Simulation summary

Compound, Case, Method, Remark, "Transition level below conduction band (+1/-1, between each charge's most stable site, counting only the hydride at -1) [eV]", "Transition level below conduction band (+1/-1, between each charge's most stable site) [eV]"
"H_i in a melt-quenched a-InGaZnO4 model, dT/dt = -3 K/ps during the quench", "sample #1, 168 atoms", DFT (r2SCAN), a learned potential made the glass; not checked against measurements; the RPA puts such levels lower in energy, -1.09, -0.81